DFT results

| Compound | Symmetry | Case | Method | Remark | Result | experiment |
|---|---|---|---|---|---|---|
| Ca1 O3 Sn1 | #148 | Zr dopant on a Ca site (Zr_Ca), substituted fraction x = 1/8 | DSH | - | theoretical energy gap between occupied and unoccupied states 3.356 eV | - |
| Ag2 Hg1 S4 Si1 | #31 | - | HSE06 | - | crystallographic density Dx 5.269 g/cm^3; average distance from each atom to its closest neighbor 2.285 Å; lattice constant a 7.699 Å; lattice parameter b 7.076 Å; lattice parameter c 6.625 Å; mean Ag–neighbor distance (4 nearest neighbors) 2.569 Å | - |
| ordered In0.5Ga0.5N (010) surface | #26 | 11.6 Å slab | HSE06 | - | ionization energy 5.30 eV | - |
| ordered Mg0.125Cd0.75Zn0.125Se | #119 | neutral Zn on the Cd site (Zn_Cd), vs. pure elements, 32 atoms/cell | vdW-DF3-opt2 | doubtful: it includes the strain energy of another functional's geometry | E_f -0.14 eV | - |
| Fe3 Ge1 Sn1 | #166 | - | r2SCAN | doubtful | lowest optical-branch frequency at the BZ center (negative for an imaginary mode) 80.26 cm^-1 | - |
| Cl6 Mn1 Sn1 Tl2 (11-20) surface | #148 | 7.4 Å slab | r2SCAN | not the ground state | average distance from each atom to its closest neighbor 2.575 Å; slab thickness between the outermost nuclei 6.837 Å; smallest interatomic separation 2.327 Å | - |
| Co1 Nb1 Pb1 | #216 | - | r2SCAN | - | average volume per atom 18.2 Å^3/atom | - |
| ordered Zn0.375Cd0.625Te | #1 | - | PBEsol | - | crystallographic density Dx 4.944 g/cm^3; average distance from each atom to its closest neighbor 2.682 Å; lattice constant a 8.319 Å; lattice parameter b 8.670 Å; lattice parameter c 8.894 Å; mean Zn–neighbor distance (4 nearest neighbors) 2.668 Å | - |
| La1 Li2 Na1 P2 (11-20) surface | #164 | 10.7 Å slab | HSE12 | - | theoretical band gap 1.77 eV | - |
| Ba1 Cr1 O4 (100) surface | #62 | 4.5 Å slab | PBEsol | - | specific surface energy 0.37 J/m^2 | - |
| ordered SnS0.5Se1.5 | #31 | - | r²SCAN+D3(BJ) | doubtful | harmonic mean of the directional hole effective masses 0.487 m_e | - |
| ordered Mg0.25Cd0.75Se0.75Te0.25 | #156 | - | HSE06 | - | theoretical width of the largest electronic gap close to EF 1.165 eV; theoretical energy gap between occupied and unoccupied states 1.165 eV | - |
| alpha-quartz GeO2 | #152 | - | DD-r²SCANH | - | theoretical width of the largest electronic gap close to EF 7.609 eV; theoretical energy gap between occupied and unoccupied states 7.609 eV | band gap = 6.6 eV (hexagonal, quartz type) |
| Au1 In1 Zr1 | #189 | - | PET-OMat-S (machine-learned potential) | - | bulk modulus B0 111 GPa | - |
| Nb2AlC MAX phase | P63/mmc | Ag substituting for Al, 12.5% Ag | PBEsol | - | density of electronic states g(E) within roughly 0.4 eV on either side of the Fermi level 0.410 states/eV per atom | - |
| Cd3 Mg3 S5 Te1 | #8 | As dopant on a S site (As_S) (site 3 of 5), substituted fraction x = 1/15 | r²SCAN+D3(BJ)-ATM | doubtful: it includes the strain energy of another functional's geometry | substitution energy E_sub 2.64 eV | - |